Computed values

Formula  System  Method  Remark  Result
V_O near the orthorhombic Hf0.5Zr0.5O2(100)/amorphous Al2O3 interface  at a depth of 0.7 Å in amorphous Al2O3 from interface 1  r²SCAN  one site in one model; a lower structure may be missing; the same calculation in HSE06 missed its lab check  ε(+2/+1) above the valence band of orthorhombic-phase Hf0.5Zr0.5O2 3.60 eV
V_O–H pair near the orthorhombic Hf0.5Zr0.5O2(100)/amorphous SiO2 heterointerface  3.0 Å from interface 1, on the orthorhombic Hf0.5Zr0.5O2 side  HISS  one site in one model; the same calculation in HSE06 missed its lab check  ε(+1/0) above the valence band of orthorhombic-phase Hf0.5Zr0.5O2 5.61 eV